Simulation summary

Compound & Space group & System & Method & Remark & Static dielectric constant \\
\hline
LiAgAl2Te4 & I-42m & - & PBEsol & doubtful & 9.6 \\
Ca$_3$Sc$_2$O$_6$ & I4/mmm & at the lattice parameters of Ca$_3$Al$_2$O$_6$ & r²SCAN+D3(BJ) & - & 31.5 \\
NaAgO$_2$ & C2/c & - & PBEsol & - & 7.7 \\
BaLa$_2$SnO$_6$ & R3 & uniaxial strain ∥ [0001]: +3% & PBEsol & - & 19.8 \\
Na$_5$CuO$_2$Te & P4/mmm & - & PBEsol & - & 7.7 \\
BaSrH$_3$Br & C2/m & - & PBEsol & - & 11.4 \\
CsLuScF$_7$ & Amm2 & - & PBEsol & - & 9.4 \\
CaInGaTe$_2$S$_2$ & P1 & - & PBEsol & - & 12.8 \\
Na$_2$TeO$_4$ & I$\bar{4}$2m & - & r²SCAN & - & 4.1 \\
La2OSeF2 & R-3m & - & PBEsol & - & 16.3 \\
RbNaMg$_2$Sb$_2$ & P4mm & - & PBEsol & doubtful & 15.4 \\
Cs2SeI4 & I4/mmm & +3% biaxial strain in the (001) plane, other dimensions held & r²SCAN & - & 6.8 \\
TlPF$_4$ & C2 & - & PBEsol & - & 18.0 \\
SiGeO$_4$ & Cc & biaxially strained by +0.8% in the (001) plane & r²SCAN & - & 4.3 \\
Rb2LiYF6 & Fm-3m & - & PBEsol & - & 10.0 \\
LiAgMgSiSe₃Te & P1 & - & PBEsol & - & 9.1 \\
CsRbAuP & P2$_1$/m & - & r²SCAN+D3(BJ)-ATM & doubtful & 12.0 \\
Li$_4$ZrS$_4$ & I$\bar{4}$2m & - & PBEsol & - & 7.0 \\
In$_2$Ga$_2$AlAs$_3$P$_2$ & Cm & - & PBEsol & doubtful & 14.7 \\
spinel CdAl2O4 & Fd-3m & +3% shear strain between [110] and [001] & PBEsol & - & 9.7 \\
BeZn$_3$SeS$_3$ & Pmm2 & - & r²SCAN & - & 8.5 \\
Li$_2$RbSbBr$_6$ & R$\bar{3}$, #148 & - & PBEsol & - & 9.6 \\
ScSbO$_4$ & Cmmm & - & PBEsol & - & 14.9 \\
KAg$_3$TiSe$_4$ & P$\bar{4}$3m & - & GAM & - & 7.0 \\